Computed values

r²SCAN gives KBC (No. 187) a CBM effective mass of 0.21 m_e.
rMS-RPBEl predicts that YSc2AlN4 (Pm) has a CBM effective mass of 0.70 m_e.
PBEsol predicts that RbLi2PSe3S (No. 8) has a CBM effective mass of 0.57 m_e.
PBEsol gives CaCu2SiS4 (I-42m) (remark: doubtful: two programs disagree under PBEsol) a CBM effective mass of 0.60 m_e.
LDA predicts that ordered Li0.5Na0.5AgI2 (No. 121) has a CBM effective mass of 0.25 m_e.
HSE12 gives Ca3GeO5 (No. 215) a CBM effective mass of 0.42 m_e.
r²SCAN gives HfBa2S2Te2 (No. 139) a CBM effective mass of 0.29 m_e.
r2SCAN+D3(BJ)-ATM gives ZrAg2TeO6 (No. 146) a CBM effective mass of 0.40 m_e.
r²SCAN gives AlPS3Se (No. 1) a CBM effective mass of 0.80 m_e.
PBEsol gives SnSi9 (I-4) (remark: doubtful) a CBM effective mass of 0.25 m_e.
WC predicts that SrRaSTe (No. 160) has a CBM effective mass of 0.41 m_e.
r²SCAN predicts that La4Ba2S5O3 (No. 8) has a CBM effective mass of 0.65 m_e.
PBEsol+D3(BJ) predicts that Bi2Au3La3SbH3 (No. 146) has a CBM effective mass of 0.81 m_e.
PBEsol gives ordered SrHf0.5Zr0.5O3 (No. 8) a CBM effective mass of 0.47 m_e.
PBEsol predicts that Mg3BaSe4 (No. 221) has a CBM effective mass of 0.10 m_e.
AM05 predicts that ZrHf2Ca3N6 (No. 12) (remark: doubtful) has a CBM effective mass of 0.25 m_e.